First-principles data

When Cs3KRe2N6 in Aem2, orthorhombic is calculated with DD-r²SCANH with spin-orbit coupling, the excess of the least direct gap over the band gap by DD-r2SCANH is 0.09 eV.

When HfTi3TaN5 in Imm2, orthorhombic is calculated with r²SCAN, the shear modulus is 179 GPa and the Young's modulus is 447 GPa.

When Nb5TcNi2B6 in Amm2, orthorhombic (spin-orbit: if heavy) is calculated with r²SCAN, the resistivity at 300 K of a square wire 8 nm wide in r2SCAN, with any correction for spin-orbit coupling is 40.1 μΩ cm.

We ran r²SCAN on CsDySb2Te5 in Pnma, orthorhombic (temperature: 300) and found that its lattice thermal conductivity in its best direction at 300 K by the Boltzmann equation in r2SCAN is 0.75 W/(m K), its mean lattice thermal conductivity with one isotope of each element at 300 K by the Boltzmann equation in r2SCAN is 0.42 W/(m K), its share of the heat-carrying phonons' scattering that is by four-phonon collisions at 300 K by the Boltzmann equation in r2SCAN is 15.0 %, its free path beyond which half of the heat is carried at 300 K by the Boltzmann equation in r2SCAN is 5.1 nm, its lattice thermal conductivity along a at 300 K by the Boltzmann equation in r2SCAN is 0.26 W/(m K) and its lattice thermal conductivity along b at 300 K by the Boltzmann equation in r2SCAN is 0.75 W/(m K).

We ran Meep, on r²SCAN with the gap of HSE06 on TlBiO2 in P2/c, monoclinic and found that its wire-grid extinction ratio at 248 nm is 43.0 dB and its wire-grid transmittance at 248 nm is 43 %.

When SrPt4As6 in R-3, rhombohedral (temperature: 600, bands: hse06, carriers: electrons, doping: 19) is calculated with r²SCAN's bands fitted to HSE06's (with spin-orbit coupling), the band gap of the bands used, in HSE06 with spin-orbit coupling is 0.88 eV.

We ran r²SCAN on LiMgB3C3 in P6_322, hexagonal and found that its volume is 8.7 Å³ per atom.

When KNa5(O2)3 in Amm2, orthorhombic is calculated with HSE06, on the structure from r²SCAN, the electronic permittivity in HSE06 is 2.31.

We ran r²SCAN on Sc3TiN3(001) surface in Cm, monoclinic and found that its surface energy is 1.97 J/m².

When LiSrO in P4/nmm, tetragonal is calculated with r²SCAN, the volume is 18.2 Å³ per atom.

We ran r²SCAN+DMFT at 600 K with U = 9 eV and a fixed double counting on Mn2Fe2PS3 in Amm2, orthorhombic (u: 9.0, double counting: fixed, bands: r2scan, kelvin: 600) and found that its resistivity's change with a tenth of the assumed scattering rate is 2 %, its paramagnet's power factor at 600 K by DMFT is 0.2 μW/(cm K²) and its paramagnet's electronic thermal conductivity at 600 K by DMFT is 3.2 W/(m K).

We ran Boltzmann equation in the hybrid HSE06 on delafossite YCuO2 in R-3m, rhombohedral (temperature: 300) and found that its mean width of the phonons, as a share of their frequency, at 300 K by the Boltzmann equation in HSE06 is 1.55 % and its share of the lattice thermal conductivity that is tunnelling between modes at 300 K by the Boltzmann equation in HSE06 is 0.37 %.

When silver metaniobate (AgNbO3) in R3c, rhombohedral is calculated with r²SCAN+rVV10, the bulk modulus is 157 GPa.

We ran r²SCAN on the (0001) surface plane of thorium molybdate (ThMo2O8) in P-3m1, trigonal and found that its ionization potential is 9.14 eV.

When Sc2B2N in R-3m is calculated with PBEsol, the net magnetic moment is 0.00 μB per atom.

When GaPON2 in Cc, monoclinic is calculated with HSE06, the calculated least direct gap is 5.81 eV, the calculated band gap with spin-orbit coupling is 5.73 eV, the density is 3.80 g/cm³ and the energy above competing phases is -76 meV/atom.

We ran r²SCAN on the (001) surface of TiIrPt6BeSi in I4mm and found that its surface energy is 1.79 J/m².

We ran r²SCAN+U on vanadium(IV) oxide(M) and found that its density is 4.64 g/cm³ and its energy above competing phases is 9 meV/atom. Measurements on VO2 (P21/c) find a density of 4.65 g/cm³.

We ran r²SCAN with spin-orbit coupling on Ta3AlC2 in R3m, rhombohedral and found that its mean spin splitting at the Fermi level in r2SCAN is 23 meV.

We ran r²SCAN+U on BeAlCrO4 in Pnma, orthorhombic and found that its energy given off in reacting with ice is 0.10 eV per molecule.

We ran phonons alone in r²SCAN, at 300 K on LiTi4N4 in I4/m, tetragonal (spin-orbit: if heavy) and found that its phonon-limited resistivity at 300 K in r2SCAN, with any correction for spin-orbit coupling is 21.28 μΩ cm and its mean free path of electrons at 300 K in r2SCAN, with any correction for spin-orbit coupling is 6.3 nm.

When HgGa2SiAs4(102) surface in I-4, tetragonal is calculated with r²SCAN (remark: may be polar), the surface energy is 0.67 J/m².

When Cu3In2CmO6 in C2/m is calculated with r²SCAN+U (remark: the magnetic order is undecided), the largest atomic moment is 6.41 μB, the magnetisation is 0.46 T and the lead of parallel spins over the best other order is 0.0 meV per magnetic atom.

When BaSc2Te4 in Pnma, orthorhombic (temperature: 300) is calculated with Boltzmann equation in PET-MAD, on a structure that the potential relaxed and DFT didn't, the mean lattice thermal conductivity at 300 K by the Boltzmann equation in a learned potential is 2.10 W/(m K), the lattice thermal conductivity in its best direction at 300 K by the Boltzmann equation in a learned potential is 3.11 W/(m K), the lattice thermal conductivity in its worst direction at 300 K by the Boltzmann equation in a learned potential is 1.53 W/(m K), the ratio of the best direction's lattice thermal conductivity to the worst's at 300 K by the Boltzmann equation in a learned potential is 2.04, the mean lattice thermal conductivity with one isotope of each element at 300 K by the Boltzmann equation in a learned potential is 2.12 W/(m K) and the mean width of the phonons, as a share of their frequency, at 300 K by the Boltzmann equation in a learned potential is 1.39 %.